First-principles data

Crystal  Symmetry  Method  Remark  Result
ordered Hf$_{2}$In$_{0.5}$Ga$_{0.5}$  No. 12  MACE-MPA-0 (machine-learned potential)  -  formation energy from the elements -0.22 eV per atom
NaScS$_{2}$  No. 164  r2SCAN  -  hole conductivity effective mass (directional harmonic mean) 0.508 m0
ordered Rb$_{0.5}$K$_{1.5}$O  No. 115  PBEsol  -  static dielectric constant 9.3
Ga$_{6}$P$_{2}$As$_{3}$Sb  No. 115  r2SCAN  without LO-TO splitting  maximum zone-center phonon frequency (no LO-TO splitting) 360 cm-1